bilayer α-In2Se3 (tetrahedral sides facing away from each other) sliding from AbBcA BaCcB to AbBcA CbAaC stacking, sites labeled bottom to top, uppercase for anions and lowercase for cations | DFT (LDA) (remark: not checked against measurements) | 2D stiffness coefficient C11 of a single layer 71.7 N/m | 2D stiffness coefficient C12 of a single layer 30.3 N/m